formula & space group & method & remark & ΔE_mix vs. P6̄2m NaS and P6̄2m LiS [meV/atom] \\
\hline
NaLi5S6 & Amm2 & DFT-HSE06 & doubtful: it includes the strain energy of another functional's geometry & 21.21 \\